Simulation summary

| compound | space group | case | theory | result |
|---|---|---|---|---|
| Cr1 Nb36 Si23 | No. 25 | (101) facet | r²SCAN | surface energy 2.4 J/m² |
| Cr1 I1 Se1 | No. 59 | - | r2SCAN+rVV10 | formation energy -0.7 eV per atom |
| Cu2ZnGeTe4 | I-4 | no spin | HSE06 | formation energy -0.3 eV per atom |
| Hg1 Pr1 Sn2 | No. 123 | - | r2SCAN+rVV10 | shear modulus 23 GPa; Young's modulus 62 GPa |